Calculated properties

Crystal  System  Functional  Remark  Lower limit of log10 r_uptake(W(110)) − log10 r_uptake(Si3N4) at 350 °C  Upper estimate of log10 of the uptake rate on W(110) relative to Si3N4 at 350 °C
W(110) (bare) against a-Si3N4 terminated by NH2 at 4.3 per nm² and NH at 4.3 per nm²  initial uptake of HfCl4 after the inhibitor 1,2,4-triazole (100 Pa; a full layer wherever it stays), gas-phase precursor at a pressure of 10 Pa  transition-state theory on r2SCAN+rVV10 (no better than guessing on published processes)  this method missed its lab check on sticking probabilities; first steps on ideal surfaces, not a film's selectivity; one patch of a glass that a learned potential made; the limits are for a further step that takes 1 s or no time; the slab has a lower form; this approach missed its lab check on selectivity; uptake on Si3N4 may be too high; uptake on W(110) may be too high  -1.7  0.0